Computed values

| Crystal | Space group | Case | Functional | Remark | Result |
|---|---|---|---|---|---|
| diamond cubic Si | Fd-3m, no. 227 | S–Sn complex (S_Si–Sn_Si), net spin 1 μB at charge +1 and 0 μB at charge 0 | HISS | such values missed their lab check | vertical emission energy for radiative capture of an electron by the defect in charge state +1 0.16 eV; vertical optical transition energy for electron ionization at q = 0 0.19 eV; vertical photoluminescence energy for hole capture at charge 0 1.22 eV; vertical photoionisation energy for hole release from charge state +1 1.26 eV |
| Si32P4O74 supercell representing PSG with Si/P = 8 | - | reaction P=O + NH3 → P(NH2)-OH of one molecule with one P=O bond, at one 1.46 Å bond picked as typical, with the attacked P bonded to O at 1.46, O at 1.55, O at 1.57 and O at 1.57 Å, and the double bond's O to 1 P | r²SCAN+rVV10 | the glass is a bond-switching model | zero-point energy correction to the transition-state energy relative to the free gas and the empty glass -0.01 eV; change in zero-point energy on reaction (from the free molecule and the empty glass) 0.14 eV |
| low-density a-InGaZnO4 (ρ = 5.24 g/cm³) | - | O atom (neighbours Ga at 1.82 Å (which has 4 O), Ga at 1.91 Å (4 O), Ga at 1.92 Å (4 O); 1.84 Å from the defect) at an O vacancy (charge +2; the missing O was bonded to 1 In and 2 Ga; nearest metals Ga at 1.9 Å, Ga at 2.2 Å, In at 2.7 Å, Ga at 3.2 Å and Zn at 3.5 Å) | LAK ΔSCF on r²SCAN geometries | not checked against measurements; a learned potential made the glass; without the cell's charged background, about 0.2 eV higher per unit of positive charge | oxygen 1s core-level binding energy minus its mean value in the film without defects 1.11 eV |
| gaseous NiH | - | name: nickel monohydride | B2GP-PLYP-D3(BJ)//ωB97X-D3(BJ) | not checked against measurements; spin-contaminated | vertical IP 8.14 eV; adiabatic IP 8.14 eV; EA_v 0.49 eV |